Computed values

Crystal	Space group	Method	E_form [eV/atom]
Bi4As2S3	P3m1	r²SCAN+rVV10	-0.23
strontium lutetium oxide (Sr₂Lu₂O₅)	Pbam, No. 55	r2SCAN	-3.43